Compound & Space group & System & Theory & Remark & Lattice thermal conductivity at 200 K [W/(m K)] & Lattice thermal conductivity at 400 K [W/(m K)] & Lattice thermal conductivity at 600 K [W/(m K)] \\
\hline
indium(III) phosphide & - & Mg_In, defect charge -1, concentration 1e20 cm⁻³, carrier-phonon scattering not included & PBEsol (partly with r2SCAN force constants) + T-matrix and Boltzmann transport & the same calculation in r2SCAN missed its lab check on dopants that give free carriers; the defect's scattering is probably a little low; the change in the bonds probably reaches beyond the atoms calculated & 38.1 & 20.4 & 13.3 \\
diamond-cubic Ge & Fd-3m & interstitial Mg, charge +2, no free-carrier scattering, 1e20 defects/cm³ & PBEsol (partly with r2SCAN force constants) + T-matrix and Boltzmann transport & the same calculation in r2SCAN missed its lab check on dopants that give free carriers; the host's gap nearly or wholly closes in this functional & 62.5 & 30.8 & 20.0 \\
ZnInGaO4 & R3m & Al on Zn's site, ordered model, charge +1, no free-carrier scattering, 1e20 defects/cm³, averaged over directions & r2SCAN + T-matrix and Boltzmann transport & this method missed its lab check on dopants that give free carriers; the defect's scattering is probably a little low; the real, disordered material conducts heat much less well & 37.6 & 16.1 & 10.3 \\
4H-silicon carbide & - & Al_C, polytype 4H, site C_h, q = -1, N_def = 1E20 cm^-3, carrier scattering excluded, direction-averaged & PBEsol (partly with r2SCAN force constants) + T-matrix and Boltzmann transport & the same calculation in r2SCAN missed its lab check on dopants that give free carriers; the defect's scattering is probably a little low; from a small supercell, whose images affect the defect strongly & 317 & 133 & 89.7 \\